{"formula": "CaC12", "sg": "P6/mmm", "xc": "r2SCAN+rVV10", "volume [Å³/atom]": 9}
{"formula": "CIPS (CIPS)", "sg": "Cc", "xc": "r2SCAN+rVV10", "net spin moment [μB/atom]": 0.0}
{"formula": "Cd24Be7CrSe32", "sg": "P-43m", "xc": "r2SCAN+rVV10", "volume [Å³/atom]": 25}
{"formula": "Ag2SeO4", "sg": "Fddd", "xc": "DFT (r2SCAN)", "density [g/cm3]": 5.77, "energy relative to competing phases [meV/atom]": -55, "cohesive energy (E_coh) [eV/atom]": 3.34}